Computed values

formula & system & theory & remark & result \\
\hline
NH adsorbed on bare CoSi2(111), ending in a Si-Co-Si trilayer & coverage 0.91 per nm², intact & vdW-DF2 & a bond of the surface opens & shortest bond from adsorbate N to surface Si 1.97 Å \\
SiI$_2$N(CH$_3$)$_2$ adspecies on the Si termination of tetragonal MoSi$_2$(112) & - & rev-vdW-DF2 & - & shortest bond from adsorbate N to surface Si 1.96 Å; shortest bond from adsorbate Si to surface Mo 2.48 Å; shortest bond from adsorbate Si to surface Si 2.63 Å; shortest bond from adsorbate I to surface Si 3.00 Å; longest C-N bond length within the adsorbate 1.49 Å; N-Si bond length within the adsorbate 1.94 Å \\
Me-amd adsorbed on Ni/Si-terminated NiSi(111) & Me-amd: N,N'-dimethylacetamidinate & rev-vdW-DF2 & - & shortest bond from adsorbate N to surface Si 1.84 Å; longest C-N bond length within the adsorbate 1.47 Å; C-C bond length within the adsorbate 1.51 Å \\